First-principles data

CsTlMn2Cl6 [C2/c, No. 15]; r2SCAN+U+rVV10 (remark: elastically unstable); elastic modulus c46 0.8 GPa